Calculated properties

RPBE predicts that an undercoordinated As atom with a dangling bond and back bonds to two Ga and one In near the interface between Al2O3 and (110) In0.5Ga0.5As (1.0 Å into the In0.5Ga0.5As from interface 1, the upper (110) face of In0.5Ga0.5As against Al2O3, total charge 0, reaction: among the atoms of As• + HF, a step that breaks As-H and forms As-H) (remark: one path at one site in one model; a more direct path may be much lower; not checked against measurements) has a reverse activation energy of 2.03 eV.
r2SCAN+rVV10 gives the reaction O-H* + SiMe3(NEt2) → O-SiMe3* + HNEt2 (first ligand exchange) on amorphous SiO2 with an areal OH density of 4.1 groups/nm² (A = 1.45 nm² per surface cell) (remark: this method missed its lab check on barriers; a higher saddle may lie on the way; one patch of a glass that a learned potential made; the reference surface relaxed to a lower form; the saddle covers only a later part of the step; the saddle covers only part of the step) an Eb,rev referenced to the adsorbed products of 0.91 eV.
rev-vdW-DF2//r2SCAN+rVV10 gives the etch step (*Ge)(*GeH)2GeF + HF(g) + NH3(g) → (*GeH)2GeF2 + *GeH + NH3(g) (HF breaking the Ge-Ge back bond, with NH3 as the proton's relay) on H/Ge(110) at a coverage of one H on every top-layer Ge atom (simulation cell of 1.36 nm²) (remark: r2SCAN+rVV10 missed its lab check on barriers; a higher saddle may lie on the way; a lower path may exist; the saddle covers only a later part of the step; the saddle covers only part of the step) a reverse activation barrier with respect to the adsorbed final state of 0.83 eV.
HSE06 gives a threefold-coordinated Ge atom with one dangling bond and three Ge neighbours, near the interface between SiO2 and Ge(001) (1.1 Å into the Ge from interface 2, total charge +1, reaction: Ge-H → bare Ge + H in a nearby bond) (remark: one path at one site in one model; the products have a lower arrangement; a carrier stays in the bands, so the reacting atoms have another charge; not checked against measurements) a reverse activation energy of 0.57 eV and an energy change of the reaction (products minus reactants) of 1.39 eV.
HSE06 predicts that near-interface oxygen vacancy in a-HfO2/a-SiO2, structural model 2 (1.2 Å into the amorphous SiO2 from interface 1, total charge 0, reaction: Si-Si + H2 → Si-H + H-Si) (remark: one path at one site in one model; an end point may not be fully relaxed; may include a change elsewhere in the stack; the path dips below its end; the products have a lower arrangement; not checked against measurements) has a reverse activation energy of 2.00 eV and an energy change of the reaction (products minus reactants) of 0.52 eV.
rev-vdW-DF2//r2SCAN+rVV10 predicts that the etch step F(g) → F (on the site's own Si), with the surface's Ge-Si (the named bond) parted (the first reaction of F• near the Si-Ge back bond of (*Ge)2(*SiF)SiF; Ge in place of two of the site's Si neighbours) on Si(100)-(2×1):F with one F on each dimer atom (surface area of 1.18 nm² per cell) (remark: r2SCAN+rVV10 missed its lab check on barriers; a barrierless path may exist; a lower path may exist; another bond may react more easily; its electronic state is in doubt; semilocal DFT tends to lower or remove radicals' barriers; the etchant has already bound at the start; the path was followed in a higher electronic state; the saddle covers only part of the step; the saddle may be that of another motion) has a reverse activation energy of 1.24 eV.
RPBE//r2SCAN+rVV10 gives the etch step HCl(g) → Cl (on 1 Si) + H (on 1 N) (HCl splitting its H-Cl bond, starting over Si and N) on clean (10-10)-oriented β-Si3N4 surface (simulation cell of 1.32 nm²) (remark: not checked against measurements; a barrierless path may exist) a reverse activation energy of 3.43 eV.
rev-vdW-DF2//r2SCAN+rVV10 gives the etch step (*Ge)GeH3 + *Ge-H → *Ge + *Ge + GeH4(g) (GeH4 leaving, with a neighbour's H; once the site has reacted with 2 H2) on Si0.5Ge0.5(100)-(2×1), with one H on each dimer atom (1.22 nm² cell) (remark: r2SCAN+rVV10 missed its lab check on barriers; may include the relief of strain in an etched pit; one random arrangement of the alloy) a reverse activation barrier with respect to the adsorbed final state of 0.70 eV.
RPBE//r2SCAN+rVV10 predicts that the etch step *GaBr2 + Br2(g) → *GaBr2-Br + Br (on 1 As), where Br is shared with In (Br2 splitting its Br-Br bond; once the site has reacted with 2 Br2) on clean In0.5Ga0.5As(110) slab (surface area of 1.46 nm² per cell) (remark: not checked against measurements; a barrierless path may exist; a higher saddle may lie on the way; a lower path may exist; the alloy is an ordered stand-in; the reference surface relaxed to a lower form; the saddle covers only a later part of the step; the saddle covers only part of the step) has a reverse activation energy of 0.22 eV.
HSE06-D3(BJ)//r2SCAN+rVV10 predicts that the etch step *Zn + *OH + HF(g) + HF(g) → *Zn-F + HF(g) + H2O(g) (HF turning OH into H2O, with a second HF as the proton's relay) on hydroxylated wurtzite ZnO(0001) (5.6 nm⁻² bridging OH) (simulation cell of 1.08 nm²) (remark: not checked against measurements; a higher saddle may lie on the way; the polar slab has an unscreened field; the product is barely a minimum; the saddle covers only a later part of the step; the saddle covers only part of the step) has a reverse activation barrier with respect to the adsorbed final state of 0.02 eV.
r²SCAN predicts that the oxygen vacancy near the interface of nitridation-treated SiO2 on the polar surfaces of 4H-SiC (5.6 Å into the amorphous SiO2 from interface 1, the Si face, (0001), of 4H-SiC against nitrided SiO2, total charge 0, reaction: Si-Si + HF → Si-F + H-Si) (remark: one path at one site in one model; may include a change elsewhere in the stack; more than one step, with one saddle converged; not checked against measurements) has a reverse activation energy of 4.10 eV.
HISS gives an N vacancy near the interface of SiO2 on polar Al0.25Ga0.75N surfaces (3.9 Å into the Al0.25Ga0.75N from interface 1, the metal face, (0001), of Al0.25Ga0.75N against SiO2, total charge +1, reaction: the N vacancy + H2 → 2 H on its cations) (remark: one path at one site in one model; the H2 is bound to the site; an end point may not be fully relaxed; more than one step, with one saddle converged; the path dips below its end; not checked against measurements) a reverse activation energy of 1.87 eV.
r²SCAN predicts that near-interface O vacancy in Al2O3/Al0.25Ga0.75N(0001) (1.7 Å into the amorphous Al2O3 from interface 2, the N face, (000-1), of Al0.25Ga0.75N against Al2O3, total charge +1, reaction: H in the O vacancy → the vacancy + H on a nearby anion) (remark: one path at one site in one model; a higher saddle may be missing; the products have a lower arrangement; not checked against measurements) has a reverse activation energy of 0.75 eV.
r2SCAN+rVV10 gives the reaction O-H* + SiH(NMe2)3 → O-SiH(NMe2)2* + HNMe2 (first ligand exchange) on hydroxylated anatase-phase TiO2 (001), terminal OH site density 4.7 per nm² (A = 1.28 nm² per surface cell) (remark: this method missed its lab check on barriers; a barrierless path may exist; a higher saddle may lie on the way; a lower path may exist; the saddle covers only a later part of the step; the saddle covers only part of the step) an Eb,rev referenced to the adsorbed products of 0.47 eV.
LC-ωPBE gives a Si dangling bond (backed by three Si, a centre of the Pb family) near the interface of interface between SiO2 and Si(001) (0.9 Å into the Si from interface 1, total charge 0, reaction: Si• + H2 → Si-H + H) (remark: one path at one site in one model; the released atom ends up bonded, not free; the products have a lower arrangement; the same calculation in HSE06 missed its lab check) a reverse activation energy of 0.81 eV and an energy change of the reaction (products minus reactants) of 0.01 eV.
RPBE//r2SCAN+rVV10 predicts that the reaction O-H* + SiPh(OMe)3 → O-SiPh(OMe)2* + MeOH (first ligand exchange) on hydroxylated monoclinic HfO2(-111), with 2.3 terminal OH and 2.3 bridging OH per nm² (1.31 nm² cell) (remark: r2SCAN+rVV10 missed its lab check on barriers; a higher saddle may lie on the way; the saddle covers only a later part of the step; the saddle covers only part of the step) has an Eb,rev referenced to the adsorbed products of 1.89 eV.
rev-vdW-DF2//r2SCAN+rVV10 gives the reaction O-H* + MnCp2 → O-Mn(C5H5)* + CpH (first ligand exchange) on hydroxylated α-Al2O3(0001), with 15.3 bridging OH per nm² (1.37 nm² cell) (remark: r2SCAN+rVV10 missed its lab check on barriers; a higher saddle may lie on the way; a spin crossing wasn't calculated; the saddle covers only a later part of the step; the saddle covers only part of the step) an Eb,rev referenced to the adsorbed products of 0.14 eV.
HSE06 predicts that silicon dangling bond with two N neighbors and one O neighbor, near the interface between Si(001) and Si4O5N2 (1.9 Å into the amorphous Si4O5N2 from interface 1, total charge 0, reaction: Si-H + H2S → Si-SH + H2) (remark: one path at one site in one model; an end point may not be fully relaxed; the products have a lower arrangement; not checked against measurements) has a reverse activation energy of 2.04 eV and an energy change of the reaction (products minus reactants) of 0.26 eV.
HISS predicts that a threefold-coordinated Ge atom bonded to three Si atoms near the interface of strain-relaxed Si0.75Ge0.25(001) with SiO2 (0.5 Å into the Si0.75Ge0.25 from interface 2, total charge 0, reaction: Ge• + HF → Ge-F + H) (remark: one path at one site in one model; the released atom ends up bonded, not free; the products have a lower arrangement; not checked against measurements) has a reverse activation energy of 1.47 eV and an energy change of the reaction (products minus reactants) of -0.01 eV.
rev-vdW-DF2//r2SCAN+rVV10 gives the reaction OH* + H* → H2O(g) (recombinative desorption) at two neighbouring top atoms (In-OH and In-H) on H-passivated InN(0001), except at the reaction site (H on 3 of every 4 surface atoms, 1.30 nm² slab cell) (remark: r2SCAN+rVV10 missed its lab check on barriers; a structure isn't fully relaxed; its electronic state is in doubt; the surface rearranged as it relaxed) an Eb,rev referenced to the adsorbed products of 0.86 eV.
RPBE gives a near-interfacial O vacancy in the HfO2/GaAs(001) heterostructure (Ga-terminated substrate) (0.1 Å into the GaAs from interface 1, the upper cation-terminated (001) face of GaAs against HfO2, total charge 0, reaction: the O vacancy + H2 → 2 H on its cations) (remark: one path at one site in one model; the products have a lower arrangement; not checked against measurements) a reverse activation energy of 0.97 eV and an energy change of the reaction (products minus reactants) of 0.53 eV.
HSE06 predicts that a Si dangling bond (backed by two Si and one Ge, a centre of the Pb family) near the interface of SiO2 on Si0.5Ge0.5(001) strained to Si (0.9 Å into the Si0.5Ge0.5 from interface 1, total charge 0, reaction: Si• + NH3 → Si-NH2 + H) (remark: one path at one site in one model; the bonds that change differ from those named; the released atom ends up bonded, not free; may include a change elsewhere in the stack; the products have a lower arrangement; not checked against measurements) has a reverse activation energy of 0.61 eV.
rev-vdW-DF2//r2SCAN+rVV10 predicts that the etch step *OH + *OH → *O + H2O(g) (H2O forming from OH and a neighbouring OH; once the site has reacted with 2 HF) on unpassivated hexagonal La2O3(0001) (simulation cell of 1.20 nm²) (remark: not checked against measurements; a higher saddle may lie on the way; other bonds change too; the initial surface may have a lower form; the saddle covers only a later part of the step; the saddle covers only part of the step) has a reverse activation barrier with respect to the adsorbed final state of 0.29 eV.
HSE06+D3(BJ) gives a regular Hf-O bond near the interface of amorphous HfO2 on monolayer WS2 (2.2 Å into the amorphous HfO2 from interface 1, total charge 0, reaction: Hf-O + HF → Hf-F + H-O) (remark: one path at one site in one model; a doubtful saddle; no saddle lies above both ends; not checked against measurements) a reverse activation energy of 1.31 eV.